DFT results

| formula | system | functional | remark | binding energy of the Rh 3d5/2 photoemission line (zero at the Fermi level, calibrated using one measured line) [eV] | Rh 3d5/2 binding energy shift relative to the substrate peak [eV] |
|---|---|---|---|---|---|
| bare Rh(111) | surface Rh atom (bonded to 9 Rh, and to 2 C of the adsorbate; 0.2 Å above the adsorbate-free surface's top heavy atom) beside reacted Cr(CO)6 (split into C4CrO4 (on Rh) and 2 × CO (on Rh)), coverage 1.01 per nm² | RPBE ΔSCF on r²SCAN+rVV10 geometries | its lab check passed, but had no case like this; other products may be lower | 306.87 | -0.35 |